Computed values

Q: What does rev-vdW-DF2 give for the step Rh(CH2CHCH2)* + O* ⟶ CH2CH(CH2)O* + Rh* on the Rh(100) slab (remark: the saddle is only one stage's, and another may be higher; DFT didn't follow the whole path)?
A: The d(Rh–C) at the transition state for the bond being cleaved is 3.51 Å, the forming C-O bond distance at the TS is 1.45 Å, the magnitude of the imaginary frequency at the transition state in the rigid-slab approximation is 73 cm-1, the transition-state net Bader charge of the adsorbate is -0.65 e and the ZPE difference between transition state and initial state is 0.08 eV.